LiSCN (Pmmn)
functional: r2SCAN, of the electrons alone, at long wavelengths
n$_{max}$ − n$_{min}$: 0.484
index of refraction (n): 1.834

Cs₂PdI₆ (I4/mmm, no. 139)
functional: r2SCAN, of the electrons alone, at long wavelengths
n$_{max}$ − n$_{min}$: 1.444
index of refraction (n): 2.888

Cs$_{4}$MgGe$_{3}$Cl$_{12}$ (R3m)
functional: r2SCAN, of the electrons alone, at long wavelengths
n$_{max}$ − n$_{min}$: 0.037
index of refraction (n): 2.011

Ra$_{2}$LaI$_{2}$Br$_{5}$ (P2$_{1}$/m)
functional: r2SCAN, of the electrons alone
n$_{max}$ − n$_{min}$: 0.096
index of refraction (n): 1.965

Bi$_{4}$O$_{7}$ (P$\bar{1}$)
functional: r2SCAN, of the electrons alone, at long wavelengths
n$_{max}$ − n$_{min}$: 0.122
index of refraction (n): 2.481

Mo$_{2}$O$_{6}$·H$_{2}$O (P$\bar{1}$)
functional: r2SCAN, of the electrons alone, at long wavelengths
n$_{max}$ − n$_{min}$: 0.459
index of refraction (n): 2.216

Hg$_{2}$SO$_{4}$ (mercurous sulfate) (P2/c)
functional: r2SCAN, of the electrons alone
n$_{max}$ − n$_{min}$: 0.384
index of refraction (n): 1.954
measured: refractive index = 2.21 (at 589 nm, greatest principal value)

NaAlS$_{2}$ (Cc)
functional: r2SCAN, of the electrons alone, at long wavelengths
n$_{max}$ − n$_{min}$: 0.048
index of refraction (n): 1.976

CsBa$_{2}$GeS$_{4}$Cl (P2$_{1}$/c)
functional: r2SCAN, of the electrons alone, at long wavelengths
n$_{max}$ − n$_{min}$: 0.029
index of refraction (n): 2.041

GaOCl (gallium oxychloride) (Pca2$_{1}$)
functional: r2SCAN, of the electrons alone, at long wavelengths
n$_{max}$ − n$_{min}$: 0.066
index of refraction (n): 1.692

InSnBr3 (R3c)
functional: r2SCAN, of the electrons alone, at long wavelengths
n$_{max}$ − n$_{min}$: 0.006
index of refraction (n): 2.290

LiBe$_{2}$F$_{5}$ (Ccc2)
functional: r2SCAN, of the electrons alone, at long wavelengths
n$_{max}$ − n$_{min}$: 0.007
index of refraction (n): 1.309

V$_{2}$O$_{5}$ (vanadium pentoxide) (Pnma)
functional: r2SCAN, of the electrons alone, at long wavelengths
n$_{max}$ − n$_{min}$: 0.422
index of refraction (n): 2.205
measured: V2O5 (Pmmn): refractive index = 2.42

Cs2AgLaCl6 (Fm-3m)
functional: r2SCAN, of the electrons alone, at long wavelengths
n$_{max}$ − n$_{min}$: 0.000
index of refraction (n): 1.730

RbAuSe (Cmcm)
functional: r2SCAN, of the electrons alone, at long wavelengths
n$_{max}$ − n$_{min}$: 0.503
index of refraction (n): 2.141

K$_{2}$Lu$_{2}$HfO$_{6}$ (C2/m)
functional: r2SCAN, of the electrons alone, at long wavelengths
n$_{max}$ − n$_{min}$: 0.239
index of refraction (n): 1.808

β-gallium(II) sulfide
functional: r2SCAN, of the electrons alone, at long wavelengths
n$_{max}$ − n$_{min}$: 0.325
index of refraction (n): 2.421
measured: refractive index = 2.715 (at 633 nm)

KF$_{3}$ (R$\bar{3}$m)
functional: r2SCAN, of the electrons alone
n$_{max}$ − n$_{min}$: 0.656
index of refraction (n): 1.601

AgSb$_{2}$Se$_{3}$Cl (P2$_{1}$/m)
functional: r2SCAN, of the electrons alone, at long wavelengths
n$_{max}$ − n$_{min}$: 1.264
index of refraction (n): 3.774

Cs$_{2}$K$_{8}$U$_{5}$O$_{20}$ (C2/m)
functional: r2SCAN, of the electrons alone, at long wavelengths
n$_{max}$ − n$_{min}$: 0.228
index of refraction (n): 1.913

MgSbSe$_{2}$I (C2/m)
functional: r2SCAN, of the electrons alone, at long wavelengths
n$_{max}$ − n$_{min}$: 0.575
index of refraction (n): 2.843

ZrTi$_{2}$S$_{6}$ (R$\bar{3}$)
functional: r2SCAN, of the electrons alone, at long wavelengths
n$_{max}$ − n$_{min}$: 1.238
index of refraction (n): 3.496

Rb$_{2}$Ti$_{2}$O$_{5}$ (rubidium dititanate) (C2/m)
functional: HSE06, of the electrons alone, at long wavelengths
n$_{max}$ − n$_{min}$: 0.069
index of refraction (n): 1.785

Nb$_{2}$TeO$_{7}$ (P2$_{1}$/c)
functional: r2SCAN, of the electrons alone, at long wavelengths
n$_{max}$ − n$_{min}$: 0.157
index of refraction (n): 2.342